Calculated properties

According to r2SCAN+rVV10, Sr2AgAuAs2 in P-6m2 has a volume of 24.4 Å³/atom.
According to r2SCAN, Co3Pd in I4/mmm has an elastic stiffness C11 of 239 GPa, an elastic stiffness C12 of 171 GPa, an elastic stiffness C13 of 167 GPa, an elastic stiffness C33 of 280 GPa, an elastic stiffness C44 of 120 GPa and an elastic stiffness C66 of 144 GPa.
According to r2SCAN+U, tetragonal RbMnCl2F in #123 has a spacing between the uppermost valence band and the next one of like spin of 0.25 eV.
At the r2SCAN level, the Mössbauer hyperfine parameters of 121Sb in tetragonal Ni12Ge3Sb in #123 shows a Sb IS vs. InSb of 2.87 mm/s, a nuclear quadrupole coupling constant of antimony of -1.54 mm/s, an electric field gradient (EFG) Vzz at antimony nuclei of 3.51 ×10²¹ V/m² and a η of the EFG at Sb of 0.00.
According to r2SCAN+rVV10, monoclinic Ba8IrF2 in #12 has a calculated band gap of 0.00 eV.
According to r2SCAN+rVV10, K3Ce2HfSe6 in C2/m has a net spin moment of 0.00 μ_B/atom.
At the r2SCAN level, tetragonal CoRh12Pt3 in #123 shows a magnitude of the Co spin magnetic moment with spin-orbit coupling of 2.30 μ_B.
At the r2SCAN level, monoclinic SrRuF5 in #15 shows a net spin moment of 0.00 μ_B/atom.
At the r2SCAN+rVV10 shifted to the HSE06 gap level, triclinic C16H10N4 in #2 shows a calculated absorption onset energy minus bandgap of 0.02 eV, a threshold energy for direct absorption of 10 per micrometer of 3.07 eV, a 589 nm absorption coefficient due to k-conserving transitions of 0.00 per μm and an ideal solar cell efficiency for a 0.5 μm thick absorber with direct absorption only of 11.2 %.
At the r2SCAN+rVV10 level, monoclinic NaHgAlCl6 in #5 shows a mh* normal to the bc plane of 2.3 m_0, a c-axis hole effective mass of 12 m_0 and a mh* along b of 21 m_0.
According to r2SCAN, tetragonal SrCuGa2Al in #119 has a calculated band gap of 0.00 eV.
At the r2SCAN level, FeIr5Al6 in Cmmm shows a CIELAB lightness L* of 71, a CIELAB a* of 1, a CIELAB yellow-blue coordinate b* of 3 and a C* of 3.
According to r2SCAN, tetragonal FeRh5Pt4 in #123 has a magnitude of the Fe spin magnetic moment with spin-orbit coupling of 3.22 μ_B.
At the r2SCAN level, Rh5Ga2Si in Pbam shows a modulus of rigidity (G) of 96.1 GPa, a Young's modulus of 253 GPa, a Poisson's ratio ν of 0.31, a crystallographic density Dx of 10.5 g/cm³, a bulk modulus of 225 GPa and a universal anisotropy factor AU of 0.12.
At the r2SCAN+U level, monoclinic WO2F in #7 shows an average Bader volume of W of 10.0 Å3, an average Bader volume of O of 15.4 Å3 and an average Bader volume of F of 14.4 Å3.
At the r2SCAN level, tetragonal SrRhZnSi2 in #119 shows a mean net atomic charge of Sr from Bader analysis of 1.36 e, a mean net atomic charge of Rh from Bader analysis of -0.94 e, a mean net atomic charge of Zn from Bader analysis of 0.12 e and a mean net atomic charge of Si from Bader analysis of -0.26 e.